When CoBF₅ (C2/c, #15) is calculated with r2SCAN+U, the net moment is 0.00 μB/atom.

We ran r2SCAN+rVV10 on BiSiSe₃ (R3̄, #148) and found that its energy of formation is -0.48 eV/atom.

We ran PBE+U on FeCo₃Cs₃O₈ (P4̄, #81) and found that its density is 4.30 g/cm³.

We ran DFT-r2SCAN on FeNa₂N₂ (Ibam, #72) and found that its shear modulus is 25 GPa and its Young's modulus is 66 GPa.

When Mn₅F₁₂ (P312, #149) is calculated with r2SCAN+U, the computed band gap is 0.46 eV.

We ran r2SCAN+rVV10 on β-nickel pyrophosphate and found that its largest atomic moment is 1.69 μB, its magnetisation is 0.00 T and its lead of parallel spins over the best other order is -8 meV per magnetic atom.

When Bi₄O₅Se (P2/c, #13) is calculated with r2SCAN+D4, the net moment is 0.00 μB/atom.

We ran r2SCAN+U on CrSrO₂ (Amm2, #38) and found that its volume is 14.0 Å³/atom.

When Sn₃Ir₂RuZr₃ (I4̄m2, #119) is calculated with DFT-r2SCAN, the energy of formation is -0.67 eV/atom.

When Ba2CrWO6 (I4/mmm) is calculated with DFT-r2SCAN, the volume is 13.7 Å³/atom.

We ran DD-r2SCANH with spin-orbit coupling on BaB2O3F2 (P31m) and found that its excess of the least direct gap over the band gap by DD-r2SCANH is 0.08 eV.

When AlCoY₂O₆ (P2₁/c, #14) is calculated with DFT-PBE, the volume is 10.5 Å³/atom.

When NbPdP8 (P-1) is calculated with DFT-r2SCAN, the density is 4.27 g/cm³, the energy above competing phases is 104 meV/atom, the cohesive energy is 4.04 eV/atom and the states at Fermi level is 0.35 per eV per atom.

We ran DFT-r2SCAN on Na₄P₂Se₆ (Cmce, #64) and found that its volume is 26.4 Å³/atom.

We ran DFT-r2SCAN on AlLiCsF₅ (P6̄m2, #187) and found that its energy of formation is -3.44 eV/atom.

When VNaP₂S₆ (P2/c, #13) is calculated with DFT-r2SCAN, the density is 2.26 g/cm³, the energy above competing phases is 39 meV/atom and the cohesive energy is 3.75 eV/atom.

We ran DFT-r2SCAN on PdRhEu (Imma, #74) and found that its volume is 18.8 Å³/atom.

When In₂AuCuTe₄ (P4̄2m, #111) is calculated with r2SCAN+rVV10, the density is 6.58 g/cm³ and the cohesive energy is 3.21 eV/atom.

When Se₂O₂Cl₆ (P1̄, #2) is calculated with r2SCAN+D4, the net moment is 0.00 μB/atom.

When ScCuBaSe₃ (Cmcm, #63) is calculated with HSEsol, the computed band gap is 1.35 eV.

When Ni₂Mg₃Sc₂ (Cmmm, #65) is calculated with DFT-r2SCAN, the energy of formation is -0.27 eV/atom.

We ran DFT-r2SCAN on Pb2CuF6 (Cmcm) and found that its energy of formation is -2.28 eV/atom.

When PmAuSb (P63/mmc) is calculated with DFT-r2SCAN, the density is 10.04 g/cm³, the energy above competing phases is -1 meV/atom and the states at Fermi level is 0.04 per eV per atom.

When SrNaAs (P6̄2m, #189) is calculated with DFT-r2SCAN, the energy of formation is -1.07 eV/atom.

When VInF₆ (Imma, #74) is calculated with r2SCAN+U, the energy above competing phases is 23 meV/atom.

When tetragonal AuCsBr₃ perovskite is calculated with HSEsol, the net moment is 0.00 μB/atom.

We ran DFT-r2SCAN on SnZn₃Ba₂ (P6/mmm, #191) and found that its energy of formation is -0.38 eV/atom.

We ran DFT-HSE06 on Be2BrCl3 (P21) and found that its net moment is 0.00 μB/atom.

We ran DFT-HSE06 on CaB2S4 (I-4) and found that its computed least direct gap is 4.66 eV.

When GeBrCl₄ (P1, #1) is calculated with r2SCAN+D4, the net moment is 0.00 μB/atom.

We ran DFT-r2SCAN on RhLiCs₂I₆ (Fm3̄m, #225) and found that its volume is 38.2 Å³/atom.

When Ni₂Ba₂O₅ (Amm2, #38) is calculated with a study of an altermagnet's splitting in HSE06 (with r2SCAN+U's k-mesh correction), the mean altermagnetic splitting in HSE06 is 0.014 eV.